First-principles data

With r²SCAN+D4, we obtain for ScSe2S (Cmcm) an interlayer slip barrier per unit area of 2.67 meV/Å² and a sliding energy barrier (higher value if there are two interlayer gaps) of 2.67 meV/Å².